DFT results

Y2CoZn (space group Fm-3m), neutral Zn_Y center, 32-atom cell | optB88-vdW | electronic DOS in a window of about ±0.4 eV centered on the Fermi energy 0.775 states/eV per atom | spin polarization P close to the Fermi level -6.35 % | total magnetization of the cell 2.437 μB | maximum local spin moment 0.642 μB